{"formula": "AgMg(110) on Ta2C(0001) (anti-CdI2 structure)", "xc": "r2SCAN+rVV10", "work of separation (WoS) [J/m²]": 3.32, "W_ad (capped at 2γ_metal) [J/m²]": 2.18, "wetting angle [degrees]": 0, "metal–substrate distance [Å]": 2.43}
{"formula": "Ti4GeSi7", "sg": "I212121", "xc": "r2SCAN", "V/N [Å^3/atom]": 14.2}
{"formula": "MgAs4(100) (P41212)/Bi2S3(100) (Pnma) heterostructure", "xc": "r2SCAN+rVV10 with HSE06 band edges", "E_v(MgAs4) - E_v(Bi2S3) [eV]": 1.09, "E_c(MgAs4) - E_c(Bi2S3) [eV]": 0.863}
{"formula": "GaN(10-10) (P63mc) covered by Mg(10-10) (P63/mmc)", "xc": "r2SCAN+rVV10", "remark": "this method failed a lab check: work of separation", "work of interfacial separation [J/m²]": 2.20}
{"formula": "Ti5CuBi3 intermetallic", "sg": "P63/mcm, No. 193", "case": "(21-30) slab", "xc": "r2SCAN+rVV10", "surface energy [J/m²]": 1.42}
{"formula": "Hf2ZnN", "sg": "Cmcm", "case": "(011) surface", "xc": "r2SCAN", "surface energy [J/m²]": 2.03}
{"formula": "P6/mmm VB2(10-11) on P63mc BeO(10-10)", "xc": "r2SCAN+rVV10", "remark": "this method failed a lab check: work of separation", "work of interfacial separation [J/m²]": 0.585}
{"formula": "NiZr/a-Al2O3 interface", "xc": "r2SCAN with HSE06 band edges", "remark": "a learned potential made the glass; doubtful", "p-type barrier height [eV]": 4.62}
{"formula": "RuO2 in contact with InP(001)", "xc": "r2SCAN with HSE06 band edges", "remark": "this method failed a lab check: a barrier's change between two contacts on one III–V crystal; this method failed a lab check: a barrier's change between two nitrides or other such compounds on Si or Ge", "n-type barrier height [eV]": -0.0488, "p-type barrier height [eV]": 1.38}
{"formula": "InP(111)A (F-43m) covered by Ge2As2Te5(0001) (P-3m1), coincidence cell 2", "xc": "r2SCAN+rVV10", "work of interfacial separation [J/m²]": 0.450, "shortest film–substrate distance [Å]": 3.12, "interfacial dipole [eV]": -0.0779}
{"formula": "ZrSeS on MoSSe", "xc": "HSE06 with r2SCAN's spin-orbit shift", "calculated band gap E_g of MoSSe [eV]": 1.94, "calculated band gap E_g of ZrSeS [eV]": 1.38}
{"formula": "SrZrO3(100) (Pm-3m) covered by MgAl2C2(0001) (P-3m1)", "xc": "r2SCAN+rVV10", "work of interfacial separation [J/m²]": 1.81, "shortest film–substrate distance [Å]": 1.87, "interfacial dipole [eV]": 1.19}
{"formula": "MoSeTe on Mo0.25W0.75S2", "xc": "HSE06 with r2SCAN's spin-orbit shift", "calculated band gap E_g of Mo0.25W0.75S2 [eV]": 2.05, "calculated band gap E_g of MoSeTe [eV]": 1.59}
{"formula": "I4/mmm Ba2ZnN2(101) on P61 In2Se3(10-10)", "xc": "r2SCAN+rVV10 with HSE06 band edges", "E_v(Ba2ZnN2) - E_v(In2Se3) [eV]": 1.17, "E_c(Ba2ZnN2) - E_c(In2Se3) [eV]": 0.487}
{"formula": "BeTe(110) (F-43m)/K3P(10-10) (P63/mmc) heterostructure", "xc": "r2SCAN+rVV10 with HSE06 band edges", "E_v(BeTe) - E_v(K3P) [eV]": -1.54, "E_c(BeTe) - E_c(K3P) [eV]": -0.0283}
{"formula": "Mg3Sb2(0001) (P-3m1)/Sm2O2Se(01-11) (P-3m1) heterostructure", "xc": "r2SCAN+rVV10 with HSE06 band edges", "remark": "4f levels left out", "E_v(Mg3Sb2) - E_v(Sm2O2Se) [eV]": 1.89, "E_c(Mg3Sb2) - E_c(Sm2O2Se) [eV]": -0.563}
{"formula": "CaFI on ZrNBr", "xc": "r2SCAN+rVV10 with HSE06 band edges", "E_c(CaFI) - E_c(ZrNBr) [eV]": 2.68}
{"formula": "Cu2O(111) (Pn-3m) covered by CuSe2(001) (Pnnm), coincidence cell 2", "xc": "r2SCAN+rVV10", "shortest film–substrate distance [Å]": 2.25, "interfacial dipole [eV]": 0.552}
{"formula": "film of LiPd(0001) (P-6m2) on B(10-11) (R-3m), coincidence cell 2", "xc": "r2SCAN+rVV10 with HSE06 band edges", "remark": "this method failed a lab check: a barrier's change between two metals on one substrate", "n-type barrier height [eV]": 1.72, "p-type barrier height [eV]": 0.331}
{"formula": "Ge2Sb2Te5(0001) (P-3m1) covered by Tm2O2S(0001) (P-3m1)", "xc": "r2SCAN+rVV10", "work of interfacial separation [J/m²]": 0.321, "shortest film–substrate distance [Å]": 3.26, "interfacial dipole [eV]": 0.0534}
{"formula": "film of ScS(100) (Fm-3m) on Th2N2Te(103) (I4/mmm)", "xc": "r2SCAN+rVV10 with HSE06 band edges", "remark": "this method failed a lab check: a barrier's change between two metals on one substrate", "n-type barrier height [eV]": 0.444, "p-type barrier height [eV]": 1.60}
{"formula": "TeO2(101) (P41212)/CdO(100) (Fm-3m) heterostructure", "xc": "r2SCAN+rVV10 with HSE06 band edges", "E_v(TeO2) - E_v(CdO) [eV]": -0.804, "E_c(TeO2) - E_c(CdO) [eV]": 2.44}
{"formula": "Fm-3m Rb2O(110) on F-43m AlP(110)", "xc": "r2SCAN+rVV10", "work of interfacial separation [J/m²]": 1.16, "shortest film–substrate distance [Å]": 1.70, "interfacial dipole [eV]": -1.86}
{"formula": "MgF2(110) (P42/mnm) covered by ZnSnAs2(101) (I-42d)", "xc": "r2SCAN+rVV10", "work of interfacial separation [J/m²]": 0.334, "shortest film–substrate distance [Å]": 2.21, "interfacial dipole [eV]": -0.0370}
{"formula": "Cmce BaSiN2(010) on P31c Si3N4(10-10)", "xc": "r2SCAN+rVV10 with HSE06 band edges", "E_v(BaSiN2) - E_v(Si3N4) [eV]": 1.19, "E_c(BaSiN2) - E_c(Si3N4) [eV]": -0.819}
{"formula": "K3Sb(0001) (P63/mmc) covered by Ag(111) (Fm-3m)", "xc": "r2SCAN+rVV10", "remark": "this method failed a lab check: work of separation", "work of interfacial separation [J/m²]": 0.618}
{"formula": "Cd4Te2SeS", "sg": "I-42m, No. 121", "xc": "r2SCAN", "compression modulus [GPa]": 47}
{"formula": "ThOTe(001) (P4/nmm) covered by RuTe2(100) (Pa-3)", "xc": "r2SCAN+rVV10", "work of interfacial separation [J/m²]": 0.263, "shortest film–substrate distance [Å]": 3.54, "interfacial dipole [eV]": -0.0604}
{"formula": "TaW intermetallic", "sg": "Cmmm, No. 65", "xc": "r2SCAN", "density ρ [g cm⁻³]": 18.05, "decomposition energy (negative if stable) [meV per atom]": 46, "cohesive energy [eV/atom]": 8.02, "DOS at E_F [per eV per atom]": 0.76}
{"formula": "SrMg2Bi2(0001) (P-3m1)/AgCoO2(0001) (P63/mmc) heterostructure", "xc": "r2SCAN+rVV10 with HSE06 band edges", "E_v(SrMg2Bi2) - E_v(AgCoO2) [eV]": 1.64, "E_c(SrMg2Bi2) - E_c(AgCoO2) [eV]": -0.592}
{"formula": "TaVO5(010) (Pnma)/ZrSiO4(100) (I41/amd) heterostructure", "xc": "r2SCAN+rVV10 with HSE06 band edges", "E_v(TaVO5) - E_v(ZrSiO4) [eV]": -0.366, "E_c(TaVO5) - E_c(ZrSiO4) [eV]": -3.36}
{"formula": "RbCl(100) (Fm-3m) covered by RuSb2(101) (Pnnm)", "xc": "r2SCAN+rVV10", "work of interfacial separation [J/m²]": 0.344, "shortest film–substrate distance [Å]": 3.17, "interfacial dipole [eV]": 1.34}